With r2SCAN+rVV10, we obtain for La4SbSeS2 (P2/m) an elastic constant (C44) of 62.2 GPa, an elastic constant (C55) of 61.6 GPa, an elastic constant (C66) of 43.8 GPa, an elastic constant (C15) of -26.9 GPa, an elastic constant (C25) of 26.5 GPa and an elastic constant (C35) of 0.2 GPa.

With r2SCAN+U, we obtain for quadruple perovskite YMn3Al4O12 an elastic constant (C11) of 415 GPa, an elastic constant (C12) of 136 GPa and an elastic constant (C44) of 156 GPa.